With HSE06 on r2SCAN geometries, we obtain for a Zn atom (bonded to 4 O; 3.86 Å from the defect) at an O vacancy with one H 4.0 Å away (charge -1; as H on metal; the missing O was bonded to 4 Zn; the metals nearest to the vacant site are In at 1.9 Å, Zn at 2.0 Å, Zn at 2.0 Å, Zn at 2.0 Å and In at 3.2 Å) in amorphous oxide of In and Zn in the atomic ratio 1:5 (remark: such values missed their lab check; a learned potential made the glass; it may ionize in a larger cell; metals trap two of the electrons, and in HSE06 such forms are almost never as stable as charge +1) a QCC C_Q for Zn-67 of -8.3 MHz.
Calculations on a Zn atom (bonded to 4 O at 1.94 to 2.07 Å) in amorphous Ga-Zn oxide (Ga:Zn = 1:5) (defect-free, quenched sample 3) with LAK on r2SCAN geometries (remark: such values missed their lab check; a learned potential made the glass) yield a QCC C_Q for Zn-67 of 34.0 MHz.
With HSE06 on r2SCAN geometries, we obtain for a Zn atom (neighbours O at 1.94, 1.95 and 2.13 Å; H at 1.64 Å; nearest metal Ga at 2.99 Å; 1.64 Å from the defect) at interstitial H (charge -1; as H on metal; nearest metals Zn at 1.6 Å, Zn at 1.6 Å, Ga at 2.7 Å, Ga at 3.0 Å and Ga at 3.4 Å) in amorphous oxide of Ga and Zn in the atomic ratio 1:1 (remark: such values missed their lab check; a learned potential made the glass; usually not the lowest form at this charge; includes a lasting rearrangement of the glass) a QCC C_Q for Zn-67 of 19.1 MHz and a quadrupolar asymmetry parameter η_Q of 0.71.
With LAK on r2SCAN geometries, we obtain for a Zn atom (bonded to 4 O at 1.87 to 2.03 Å) in amorphous oxide of Ga and Zn in the atomic ratio 1:2 (defect-free, melt-quenched sample 3) (remark: such values missed their lab check; a learned potential made the glass; the sign means little, as η is near 1) a QCC C_Q for Zn-67 of 15.8 MHz.
Calculations on a Zn atom (bonded to 4 O; 3.51 Å from the defect) at interstitial H (charge -1; as H on metal; nearest metals Zn at 1.6 Å, Zn at 1.7 Å, In at 2.8 Å, Zn at 2.8 Å and Zn at 3.3 Å) in amorphous oxide of In and Zn in the atomic ratio 1:2 with LAK on r2SCAN geometries (remark: such values missed their lab check; a learned potential made the glass; usually not the lowest form at this charge) yield a QCC C_Q for Zn-67 of 17.7 MHz.
Calculations on a Zn atom (bonded to 5 O at 1.96 to 2.28 Å) in amorphous In-Ga-Zn oxide (In:Ga:Zn = 1:3:6) (defect-free, quenched sample 6) with LAK on r2SCAN geometries (remark: such values missed their lab check; a learned potential made the glass; the sign means little, as η is near 1) yield a QCC C_Q for Zn-67 of 16.0 MHz.